formula & case & theory & result \\
\hline
reactant complex of the gas-phase ligand exchange Rh(acac)(cod) + Al(CH3)2Cl → Rh(cod)Cl + Al(acac)(CH3)2 & singlet; acac: acetylacetonate, cod: 1,5-cyclooctadiene & ωB97X-D3(BJ) & Rh-O distance (bond that the reaction breaks) 2.11 Å; Rh-O Mayer bond order (bond that the reaction breaks) 0.47; Al-Cl distance (bond that the reaction breaks) 2.20 Å; Al-Cl Mayer bond order (bond that the reaction breaks) 0.87; Rh-Cl distance (bond that the reaction forms) 2.89 Å; Rh-Cl Mayer bond order (bond that the reaction forms) 0.23 \\
(MeCp)Rh(chd) + CH$_3$OH gas-phase protolysis to Rh(CH$_3$O)(chd) + MeCpH & MeCpH: 1-methylcyclopentadiene, chd: 1,3-cyclohexadiene & ωB97X-D3(BJ) & Rh-O distance (new bond in the first product) 1.89 Å; Rh-O Mayer bond order (new bond in the first product) 0.70; Hirshfeld charge on the Rh in the first product 0.37 e; H-C distance (new bond in the second product) 1.11 Å; H-C Mayer bond order (new bond in the second product) 0.92 \\